| crystal | symmetry | case | theory | remark | result |
|---|---|---|---|---|---|
| pair of neutral Ge and Hf atoms in vacuum | - | pair energy minus the sum of the isolated-atom energies, lowest state found | scalar-relativistic MP2 | not checked against measurements; lacks spin-orbit coupling, which matters here | interaction energy ΔE$_{int}$ at 1.8 Å 2.296 eV; interaction energy ΔE$_{int}$ at 2.2 Å -2.999 eV |
| the gas-phase ligand exchange GaF3 + Si2H6 → GaHF2 + SiH3SiH2F | - | - | ωB97X-D3(BJ) | - | d(Ga-F) for the reacting bond of reactant 1 1.73 Å; MBO of the reacting Ga–F bond in reactant 1 1.06; q$_{Hirshfeld}$(Ga) in the first reactant 0.83 e; length of the reacting Si–H bond in the second reactant 1.49 Å; Mayer bond index for the Si-H bond that reacts in the second reactant 0.95; net atomic charge of the reacting Si in reactant 2 by Hirshfeld partitioning 0.2 e |
| NH$_3$-aided reaction of Si(NH$_2$)$_3$-N(SiH$_3$)$_2$ (SiN cluster model) with liquid water to break the Si-N bond | - | 3 additional explicit H₂O, etchant at 1 mol L⁻¹, associative reaction path | ωB97M-V/C-PCM//B3LYP-D4 | this method missed its lab check; ωB97M-V's Si-N barriers are far below those from measured etch rates | largest free energy barrier at 25 °C measured from the reactants or any preceding minimum 86.9 kJ/mol; base-10 logarithm of the per-bond Eyring rate in s⁻¹ at 25 °C and an etchant concentration of 1 mol L⁻¹ -2.4 |
| adsorbed CF$_2$ on bare amorphous InGaZnO$_4$ | - | coverage 0.86 per nm², reacted: split into CF (on Ga and O) and F (on Ga and Zn), 1 C-F bond opened | HSE06-D3//r2SCAN+rVV10 | not checked against measurements; one small patch, and a learned potential made the glass; other products may be lower | adsorption energy with surface reaction, referenced to the gas-phase molecule (exothermic negative) -3.75 eV |
| gas-phase dissociative electron attachment e⁻ + WO2Me2 → WO2Me + CH3⁻ | - | - | B2GP-PLYP-D3(BJ)//ωB97X-D3(BJ) | not checked against measurements | 0 K thermochemical limit for the reaction 3.61 eV |
| aqueous cleavage of the Si-N bond of Si(OH)2-NH in the ring Si(OH)2NH(SiH2NH)2 (a cluster model of silicon nitride) by F⁻ | - | 3 additional explicit H₂O, etchant at 1 mol L⁻¹, associative reaction path | ωB97M-V/SMD//B3LYP-D4 | this method missed its lab check; in ωB97M-V/SMD it lies below a neighboring minimum, so is no barrier from that side | Gibbs energy of the third activated complex (breaking of the Si-N bond and transfer of H) minus that of the separated reactants at 25 °C 60.1 kJ/mol |
| structurally rearranged fluorine-bearing amorphous Al$_2$O$_3$ that has adsorbed 0.9 HF molecules per square nanometer | - | surface unit cell of 1.11 nm² | r2SCAN+rVV10 | a rebuilt layer, which a real surface needn't reach; one patch of a glass that a learned potential made | mean Bader charge of added H bonded to 1 O 0.66 e; average H-O distance for added H with 1 bonded O neighbors 0.981 Å |
| AlN(10-10), with one NH2 on each top Al and one H on each top N | - | reaction N-H* + ZrCp(NMe2)3 → N-Zr(C5H5)(NMe2)2* + HNMe2 (first ligand exchange), 0.93 nm² cell | r2SCAN+rVV10 | - | Zr–N distance for the bond formed in the reaction, in the product 2.08 Å |
| monocation [Fe(OH)$_2$(H$_2$O)$_4$]⁺ in water solution | - | distorted octahedral, sextet | ωB97M-V/SMD//B3LYP-D4 with no outer waters | - | highest occupied MO energy -10.536 eV; orbital energy of the possibly diffuse LUMO -0.673 eV; implicit-solvent free energy of solvation -397.8 kJ/mol; total dipole moment (COM origin) 12.36 D |
| H_O in a-GaZnO (Ga:Zn = 2:1) | - | charge state +1, H bonded to Ga (1.57 Å) and Zn (1.88 Å), closest O 2.61 Å away from H | DFT-r2SCAN | a learned potential made the glass; this method's wavenumbers just missed their lab check | maximum harmonic vibrational wavenumber of H 1891 cm^-1; Bader charge on H -0.42 e |
| silicon | - | substitutional C atom paired with a substitutional Pt atom, charge -1, spin 1/2, about Cs symmetry, nucleus: Si with 1 Pt at 2.34 Å and 3 Si at 2.36 to 2.41 Å, 2.34 Å from the atom with the most spin, mean of 2 alike | DD-PBE0 on HSE06 geometries | - | Voronoi atomic spin population ρ 0.046 electrons |
| cubic platinum | No. 225 | Pb substituting for Pt at an intrinsic stacking fault (ISF) on (111) | DFT-r2SCAN | this method missed its lab check | Δγ per 1% of sites (dilute random solution estimate) -11.3 mJ/m² |
| amorphous HfO2 with 6.7 OH per nm² | - | reaction Ru(tmm)(CO)3 → Ru(tmm)(CO)2* + CO (Ru(tmm)(CO)3 = tricarbonyl(trimethylenemethane)ruthenium) at a full inhibitor layer of (dimethylamino)trimethylsilane (bound by SiMe3(NMe2) + H* → SiC3H9* + C2H7N; 2.5 per nm²), 1.19 nm² cell, gas at 10 Pa | transition-state theory on r2SCAN+rVV10 | not checked against measurements; a higher saddle may lie on the way; an unconfirmed saddle; one patch of a glass that a learned potential made; the separated products may be too high; with estimated vibrations | log10(r$_{net}$ / s⁻¹) per site at 150 °C, competing reactions neglected -27.8; log10(r$_{net}$ / s⁻¹) per site at 250 °C, competing reactions neglected -22.6; log10(r$_{net}$ / s⁻¹) per site at 350 °C, competing reactions neglected -19.0 |
| polar o-ZrO$_2$ (Pca21) with 12.5% Y on the cation sublattice in adjacent-site clusters and 3.12% compensating vacancies on the O sublattice | - | Zr$_{28}$Y$_4$O$_{62}$ supercell, zero stress | DFT (LDA) | the polar phase is strongly distorted | mean static k value at fixed strain 28.0; average high-frequency dielectric constant ε$_∞$ 5.30; static k value along the long a-axis at fixed strain 22.6; ε$_{22}$^S (static) 27.4; static k value along the polar c axis at fixed strain 34.0 |
| clean (110) facet of W | - | reaction MoCl5 → MoCl5* (between the inhibitors) at a full inhibitor layer of C6H6 (bound by C6H6 → C6H5* + ½ H2; 2.7 per nm²), 1.48 nm² surface unit cell | rev-vdW-DF2//r2SCAN+rVV10 | not checked against measurements; the inhibitors move aside, over an unknown barrier | reaction energy to the adsorbed products, relative to the separated reactants -1.60 eV |
| surface reaction Al(CH$_3$CH(CH$_2$)CH$_3$)2(ads) + CuCl(ads) → Al(CH$_3$CH(CH$_2$)CH$_3$)2Cl(ads) + Cu(ads) on θ-CuAl$_2$(001) with Al termination | - | - | harmonic transition-state theory on RPBE//rev-vdW-DF2 | the saddle has no imaginary mode on a rigid slab; the surface itself rearranges | log10 of the forward rate constant in s⁻¹ at 200 °C, per site at unit coverages 3.9; log10 of the forward rate constant in s⁻¹ at 300 °C, per site at unit coverages 5.3; log10 of the forward rate constant in s⁻¹ at 400 °C, per site at unit coverages 6.2 |
| CHCCCH on Mo(110) | - | - | RPBE//rev-vdW-DF2 | the same calculation in rev-vdW-DF2 missed its lab check on binding energies | harmonic Gibbs free energy of adsorption at 10 Pa and 200 °C -3.22 eV; harmonic Gibbs free energy of adsorption at 10 Pa and 300 °C -2.93 eV; harmonic Gibbs free energy of adsorption at 10 Pa and 400 °C -2.64 eV |
| an isolated pair of neutral Ti and Cs atoms | - | lowest electronic state found, relative to the separate atoms | scalar-relativistic LDA | not checked against measurements | interaction energy ΔE$_{int}$ at 0.7 Å 636.1 eV; interaction energy ΔE$_{int}$ at 0.8 Å 403.4 eV; interaction energy ΔE$_{int}$ at 0.9 Å 267.3 eV; interaction energy ΔE$_{int}$ at 1 Å 178.6 eV; interaction energy ΔE$_{int}$ at 1.1 Å 118.2 eV; interaction energy ΔE$_{int}$ at 1.2 Å 79.60 eV |
| an O vacancy in amorphous In-Ga-Zn oxide (In:Ga:Zn = 5:1:6) | - | 162-atom sample no. 4 | HSE06 (relaxed in HSE06) | a learned potential made the glass; not checked against measurements; the RPA puts such levels lower in energy; corrected for the glass's own relaxation | thermodynamic (+2/0) level measured downwards from the conduction band minimum, with the site optimized separately for each charge state -0.29 eV |
| amorphous Si3N4 with 4.3 NH2 and 4.3 NH per nm² | - | reaction [CHO2]* + Ru(tmm)(CO)3 → [CHO2]Ru(tmm)(CO)2* + CO (Ru(tmm)(CO)3 = tricarbonyl(trimethylenemethane)ruthenium) at a full inhibitor layer of HCOOH (bound by HCOOH + NH2* → CHO2* + NH3; 4.3 per nm²), 1.16 nm² cell | HSE06-D3(BJ)//r2SCAN+rVV10 | not checked against measurements; its edge-sharing tetrahedra may be unusually reactive; one patch of a glass that a learned potential made; the slab has a lower form | reaction energy to the adsorbed products, relative to the separated reactants 0.66 eV; ΔE$_r$ for non-interacting reactants going to non-interacting products 0.91 eV |
| 4H-silicon carbide | - | Hf replacing C, 4H structure, 1×10²⁰ neutral defects per cm³, hafnium relaxed away from the hexagonal carbon site, resembling an interstitial-vacancy complex | HSE06 (partly with r2SCAN force constants) + T-matrix and Boltzmann transport | the same calculation in r2SCAN missed its lab check; from a small supercell, whose images affect the defect strongly | in-plane (⊥ c) lattice thermal conductivity at 300 K 105 W/m·K; lattice thermal conductivity along the c axis at 300 K 99.2 W/m·K |
| clean (0001) facet of Ru | - | HfCl4 adsorbed on a full inhibitor layer of thiophene (bound by thiophene → C4H4S*; 2.5 per nm²), less one molecule per cell,, 1.57 nm² surface unit cell | transition-state theory on rev-vdW-DF2//r2SCAN+rVV10 | not checked against measurements; with estimated vibrations | Arrhenius activation energy of molecular desorption at 250 °C 1.37 eV; log10 of the molecular desorption rate constant in s⁻¹ at 150 °C 1.2; log10 of the molecular desorption rate constant in s⁻¹ at 250 °C 4.4; log10 of the molecular desorption rate constant in s⁻¹ at 350 °C 6.5 |
| non-crystalline In-Ga oxide of metal composition In:Ga = 1:1 | - | O atom (bonded to 2 In and 2 Ga; to 1 In and 2 Ga without the defect; 2.53 Å from the defect) at interstitial H (charge -1; as H on metal; nearest metals In at 1.8 Å, Ga at 2.3 Å, Ga at 2.9 Å, In at 3.0 Å and Ga at 3.2 Å) | HSE06 on r2SCAN geometries | such values missed their lab check; a learned potential made the glass; usually not the lowest form at this charge | ¹⁷O quadrupole coupling constant (C_Q) 2.61 MHz |
| non-crystalline In-Zn oxide of metal composition In:Zn = 1:5 | - | O atom (bonded to 4 Zn; 2.96 Å from the defect) at an O vacancy holding two H (charge 0; as two H on metals; the missing O was bonded to 1 In and 3 Zn; nearest metals Zn at 2.0 Å, Zn at 2.1 Å, In at 2.4 Å, Zn at 2.6 Å and Zn at 2.6 Å) | DFT-r2SCAN | such values missed their lab check; a learned potential made the glass | ¹⁷O quadrupole coupling constant (C_Q) 2.28 MHz; electric-field-gradient (EFG) asymmetry η 0.56 |